Computed values

Crystal; Space group; Functional; Remark; Result
double perovskite La2NiOsO6; -; Meep, on r2SCAN with the gap of HSE06; -; "image contrast of the mask's dense lines 99.9 %; mask-induced best-focus difference between two pitches 15.1 nm"
Ga2 H2 La1; No. 164; Boltzmann equation in r2SCAN; "without scattering by electrons; metallic, and in good metals electrons carry most of the heat; the lattice part leaves out scattering by electrons, so may be too high"; "max/min LTC anisotropy at 300 K (DFT-r2SCAN + BTE) 1.73; κ_lat along the lowest-conductivity axis (T = 300 K, BTE, r²SCAN) 3.88 W/(m K); r2SCAN BTE lattice thermal conductivity at 300 K, averaged over x, y and z 5.76 W/(m K); mean phonon thermal conductivity κph at 300 K and 20 nm grain size calculated with the r2SCAN functional 2.38 W/(m K)"
Ca3CdO4; Cmmm; HSE; -; computed band gap 4.19 eV
S1 Se1 Si2; No. 11; r2SCAN+rVV10; -; bulk modulus B 38 GPa